Simulation summary

Crystal	System	Method	Remark	¹⁷O QCC (C_Q) [MHz]
amorphous In-Ga-Zn oxide (In:Ga:Zn = 1:3:6)	O atom (bonded to 1 In, 1 Ga and 1 Zn; 3.71 Å from the defect) at an O vacancy holding one H (charge -1; as H on metal; the missing O was bonded to 2 In, 1 Ga and 1 Zn; nearest metals In at 2.0 Å, Zn at 2.0 Å, Ga at 2.5 Å, In at 2.6 Å and Zn at 3.1 Å)	HSE06 on r2SCAN geometries	such values missed their lab check; a learned potential made the glass; the structure isn't a minimum in HSE06; metals trap two of the electrons, and in HSE06 such forms are almost never as stable as charge +1; includes a lasting rearrangement of the glass	6.28